Calculated properties

VB3 [C2/m] by r²SCAN -> density of states within about 0.4 eV of the Fermi level 0.173 states/eV per atom